Calculated properties

Within transition-state theory on r2SCAN+rVV10, the reaction Si-N + HCl → Si-Cl + H-N of one molecule with one Si-N bond in Si2N2O in the amorphous state (at one Si–N bond (1.73 Å) chosen for its low-lying transition state, where the attacked Si has 1 O and 3 N neighbors and the leaving N has 3 Si, at 93° and 156° to the bond) (remark: not checked against measurements; a learned potential made the glass; rough, as the saddle's unstable mode wasn't resolved; the attacked bond doesn't fully break; a higher saddle may lie on the way; no tunnelling or back reaction) is found to have a log10 of the frequency factor in s⁻¹ at 900 °C, zero-point term included of 12.2.